DFT results

Within r²SCAN+rVV10, P21/c HfO2 with 12.5% of the cations replaced by Al, charge-balanced by O vacancies at 3.12% site concentration (relaxed lattice parameters and positions (zero stress), one Hf28Al4O62 SQS, no configurational averaging) is found to have a monoclinic cell angle of 98.7 degrees and a cell volume divided by the number of cation sites of 33.21 Å³.
the monoclinic P21/c phase of HfO2 with 1.56% of the O atoms removed for charge compensation and 6.25% of the cations replaced by Al, layer by layer, in adjacent cation planes normal to the b axis of the ferroelectric phase (Hf30Al2O63 supercell, zero stress) was studied in r²SCAN+rVV10, where its monoclinic cell angle equals 99.3 degrees and its cell volume divided by the number of cation sites equals 34.09 Å³.
Within r²SCAN+rVV10, Hf0.5Zr0.5O2 with the monoclinic P21/c crystal structure (+3% biaxial strain relative to the polar phase's (101) plane, lowest-energy orientation for this phase, one Hf16Zr16O64 SQS cell) is found to have a monoclinic cell angle of 95.6 degrees, a cell volume divided by the number of cation sites of 33.22 Å³ and a mean biaxial stress (tension positive) of -7.6 GPa.
P21/c Hf0.5Zr0.5O2 with 6.25% of the cations replaced by Gd, charge-balanced by O vacancies at 1.56% site concentration (relaxed lattice parameters and positions (zero stress), one Hf15Zr15Gd2O63 SQS, no configurational averaging) was studied in r²SCAN+rVV10, where its monoclinic cell angle equals 99.2 degrees and its cell volume divided by the number of cation sites equals 35.24 Å³.
Within r²SCAN+rVV10, monoclinic (P21/c) HfO2 (clamped to the polar phase's (001) plane at +3% biaxial strain, in its own lowest orientation) is found to have a monoclinic cell angle of 99.6 degrees, a cell volume divided by the number of cation sites of 34.84 Å³ and a mean biaxial stress (tension positive) of 4.1 GPa.
Within r²SCAN+rVV10, monoclinic (P21/c) ZrO2 with Ti on 37.5% of the cation sites (stress-free, one quasi-random Zr20Ti12O64 cell) is found to have a monoclinic cell angle of 99.1 degrees and a cell volume divided by the number of cation sites of 33.10 Å³.
Within r²SCAN+rVV10, Hf0.5Zr0.5O2 in the monoclinic P21/c phase, Ga substituting on 3.12% of cation sites and F on 1.56% of anion sites (relaxed lattice parameters and positions (zero stress), one Zr16Hf15GaO63F SQS, no configurational averaging) is found to have a monoclinic cell angle of 99.1 degrees and a cell volume divided by the number of cation sites of 34.64 Å³.
Within r²SCAN+rVV10, monoclinic HfO2, space group P21/c, with La on 12.5% and W on 6.25% of cation sites (relaxed lattice parameters and positions (zero stress), one Hf26La4W2O64 SQS, no configurational averaging) (remark: the monoclinic phase is strongly distorted) is found to have a monoclinic cell angle of 96.4 degrees and a cell volume divided by the number of cation sites of 36.20 Å³.
Within r²SCAN+rVV10, monoclinic (P21/c) HfO2 with Zr on 25% of the cation sites, with the dopants filling adjacent cation planes in turn, normal to the polar phase's b axis (stress-free, Hf24Zr8O64 cell) is found to have a monoclinic cell angle of 99.2 degrees and a cell volume divided by the number of cation sites of 34.44 Å³.
P21/c Hf0.25Zr0.75O2 with 12.5% of the cations replaced by Gd, charge-balanced by O vacancies at 3.12% site concentration (relaxed lattice parameters and positions (zero stress), one Zr21Hf7Gd4O62 SQS, no configurational averaging) was studied in r²SCAN+rVV10, where its monoclinic cell angle equals 98.7 degrees and its cell volume divided by the number of cation sites equals 35.67 Å³.
Within r²SCAN+rVV10, P21/c HfO2 with 6.25% of the cations replaced by Sc, charge-balanced by O vacancies at 1.56% site concentration (-2% biaxial strain relative to the polar phase's (001) plane, lowest-energy orientation for this phase, one Hf30Sc2O63 SQS cell) is found to have a monoclinic cell angle of 98.1 degrees, a cell volume divided by the number of cation sites of 33.25 Å³ and a mean biaxial stress (tension positive) of -10.0 GPa.
Within r²SCAN+rVV10, P21/c Hf0.5Zr0.5O2 with 6.25% of the cations replaced by Dy, charge-balanced by O vacancies at 1.56% site concentration (relaxed lattice parameters and positions (zero stress), one Hf15Zr15Dy2O63 SQS, no configurational averaging) is found to have a monoclinic cell angle of 99.2 degrees and a cell volume divided by the number of cation sites of 35.16 Å³.
monoclinic (P21/c) Hf0.5Zr0.5O2 with Al on 6.25% of the cation sites, Ce on 3.12% of the cation sites and compensating vacancies on 1.56% of the O sites (stress-free, one quasi-random Zr15Hf14Al2CeO63 cell) was studied in r²SCAN+rVV10, where its monoclinic cell angle equals 99.0 degrees and its cell volume divided by the number of cation sites equals 34.46 Å³.
Within r²SCAN+rVV10, Si-substituted Hf0.5Zr0.5O2 (monoclinic, P21/c) with a Si cation fraction of 3.12% (relaxed lattice parameters and positions (zero stress), one Zr16Hf15SiO64 SQS, no configurational averaging) is found to have a monoclinic cell angle of 99.2 degrees and a cell volume divided by the number of cation sites of 34.60 Å³.
Within r²SCAN+rVV10, monoclinic (P21/c) Hf0.75Zr0.25O2 with uncompensated vacancies on 4.69% of the O sites (stress-free, one quasi-random Hf24Zr8O61 cell) is found to have a monoclinic cell angle of 99.0 degrees and a cell volume divided by the number of cation sites of 34.21 Å³.
Within r²SCAN+rVV10, monoclinic (P21/c) ZrO2 with Gd on 6.25% of the cation sites and F on 3.12% of the anion sites (stress-free, one quasi-random Zr30Gd2O62F2 cell) is found to have a monoclinic cell angle of 99.0 degrees and a cell volume divided by the number of cation sites of 35.55 Å³.